* Ba₃Pt₃Sn [Cmcm]: DFT-r2SCAN DOS at the Fermi level 0.65 per eV per atom